First-principles data

orthorhombic-phase (100) Hf0.5Zr0.5O2 on top of a-SiO2, Zr atom (bonded to 6 O at 1.97 to 2.48 Å; 2.2 Å from the defect's centre; 1.5 Å into the orthorhombic Hf0.5Zr0.5O2 from the interface) at an O vacancy with added 2 H (charge +4; 0.7 Å into the amorphous SiO2 from the interface) in a stack | HSE06 ΔSCF (remark: atoms' shifts narrowly missed their lab check; one small model of the interface; the alloy is an ordered stand-in; the passivant doesn't stay bonded at the defect) | Zr 3d chemical shift relative to the same atom in the absence of the defect 1.94 eV